Computed values

Task: estimate the r²SCAN result for orthorhombic CaHfO (Pmmn, no. 59).
Answer: mean atomic volume 16.8 Å³/atom